{"formula": "Zn5MgS6", "sg": "P3m1", "xc": "DFT (PBEsol)", "remark": "without LO-TO splitting", "highest optical phonon frequency at Γ [1/cm]": 400}
{"formula": "HfAgGa", "sg": "P-6m2", "xc": "DFT (PBEsol)", "elastic constant C33 [GPa]": 175.0, "elastic constant C44 [GPa]": 64.48, "max. Γ phonon freq. (computed cell) [1/cm]": 222.3, "Poisson's ratio (Hill)": 0.292, "polycrystalline longitudinal sound velocity [km s⁻¹]": 4.367, "speed of sound (shear waves, polycrystal) [km s⁻¹]": 2.368}